* GeMn2Se4 (I-42m): r²SCAN (remark: doubtful: it relaxed to a cell whose proportions differ from the given one's by over 8%) VRH shear modulus G 13.40 GPa, aggregate Young's modulus Y (VRH) 35.18 GPa, largest on-site spin moment 4.350 μB, Poisson's ratio ν_H in the Hill approximation 0.313, longitudinal acoustic velocity (polycrystalline average) 3.312 km s⁻¹
* hexagonal close-packed lithium: MEAM (force field) VRH shear modulus G 5.31 GPa, aggregate Young's modulus Y (VRH) 14.12 GPa, Poisson's ratio ν_H in the Hill approximation 0.329, longitudinal acoustic velocity (polycrystalline average) 6.197 km s⁻¹, transverse acoustic velocity v_T in polycrystalline form 3.130 km s⁻¹, Debye characteristic temperature from elastic data 377.2 K; vs lab value: Debye temperature = 355 K (hcp, calorimetric, low-temperature limit); Li (Im-3m): Young's modulus = 11.47 GPa; Li (bcc, Im-3m): Poisson's ratio = 0.362 (298 K, annealed); Li (cubic, Im-3m): longitudinal speed of sound = 5.868 km/s (0 K); Li (phase not stated): transverse speed of sound = 2820 m/s (83 K); Li (β (bcc, A2), Im-3m): shear modulus = 4.2 GPa
* CNb2Sb MAX phase (P6_3/mmc): PET-OMat-S (machine-learned potential) VRH shear modulus G 83.11 GPa, aggregate Young's modulus Y (VRH) 214.2 GPa, elastic stiffness coefficient c11 265.7 GPa, elastic stiffness coefficient c12 115.9 GPa, elastic stiffness coefficient c13 122.7 GPa, elastic stiffness coefficient c33 264.4 GPa
* MnCN2 (P63/mmc): SevenNet-l3i5 (machine-learned potential) (remark: not the ground state) VRH shear modulus G 15.56 GPa, aggregate Young's modulus Y (VRH) 43.16 GPa, elastic stiffness coefficient c11 68.20 GPa, elastic stiffness coefficient c12 25.38 GPa, elastic stiffness coefficient c13 60.58 GPa, elastic stiffness coefficient c33 303.3 GPa
* Co2Cu7 (P-31m): SevenNet-l3i5 (machine-learned potential) VRH shear modulus G 51.56 GPa, aggregate Young's modulus Y (VRH) 142.0 GPa, elastic stiffness coefficient c11 286.5 GPa, elastic stiffness coefficient c12 167.0 GPa, elastic stiffness coefficient c13 128.9 GPa, elastic stiffness coefficient c33 309.2 GPa
* AlF6Tl2 (C2/m): SevenNet-0 (machine-learned potential) (remark: doubtful: it relaxed to a cell whose proportions differ from the given one's by over 8%) VRH shear modulus G 4.63 GPa, aggregate Young's modulus Y (VRH) 12.65 GPa, Poisson's ratio ν_H in the Hill approximation 0.368, longitudinal acoustic velocity (polycrystalline average) 1.908 km s⁻¹, transverse acoustic velocity v_T in polycrystalline form 0.873 km s⁻¹, Debye characteristic temperature from elastic data 114.6 K
* Au7Pt2 (P-31m): EAM (force field) VRH shear modulus G 28.05 GPa, aggregate Young's modulus Y (VRH) 79.71 GPa, elastic stiffness coefficient c11 224.1 GPa, elastic stiffness coefficient c12 154.3 GPa, elastic stiffness coefficient c13 137.0 GPa, elastic stiffness coefficient c33 207.9 GPa
* Si5Sn (C222): MACE-MPA-0 (machine-learned potential) VRH shear modulus G 37.77 GPa, aggregate Young's modulus Y (VRH) 97.78 GPa, Poisson's ratio ν_H in the Hill approximation 0.294, Vickers hardness (empirical model) 5.704 GPa, longitudinal acoustic velocity (polycrystalline average) 6.414 km s⁻¹, transverse acoustic velocity v_T in polycrystalline form 3.463 km s⁻¹